Computed values

rock-salt BaO in Fm-3m was studied in PBE+D3, where its average electron effective mass equals 0.49 m_0. In the lab, BaO (phase not stated) shows an electron mass of 0.59 m_e (600 K, Hall mobility).